Calculated properties

[DFT-PBEsol] Hg3PbSTe3 (space group R3m): heat of formation = -0.1 eV/atom
[DFT-PBEsol] V2CrN (space group P63/mmc), on the lattice of Ti2CrN: net magnetic moment μ = 0.4 μ_B/atom
[DFT (r2SCAN)] CW2Zn (space group R-3m): volume per atom = 13 Å³ per atom
[hybrid DFT (HSE06)] SiSn (space group I-4), -1.6% biaxial strain in the (001) plane: theoretical bandgap energy = 0.9 eV
[hybrid DFT (HSE06)] Ba2FePbO6 (space group Fm-3m), at 3 GPa (remark: not the ground state): net magnetic moment μ = 0.4 μ_B/atom
[DFT-PBEsol] CdSeSnTe (space group I-4m2): heat of formation = -0.3 eV/atom
[PET-OMAD-S (machine-learned potential)] Cd4SSe2Te (space group Amm2): volume per atom = 29 Å³ per atom
[HSE06+D3] As2S2Se (space group R3m): volume per atom = 21 Å³ per atom